{"compound": "cesium rubidium gadolinium sulfide (CsRb3Gd4S8)", "space_group": "R-3m", "method": "HSE06 hybrid DFT", "formation energy [eV/atom]": -2.01}